Simulation summary

| Crystal | Symmetry | Case | Functional | Workfunction [eV] |
|---|---|---|---|---|
| magnesium (Mg) | - | (10-11) slab, ~11 Å thick, outermost Mg replaced by Cd | PBE+D3(BJ) | 3.80 |
| Ta2NbCN2 | Amm2, no. 38 | (010) surface plane, d_slab = 18.5 Å | r2SCAN | 4.54 |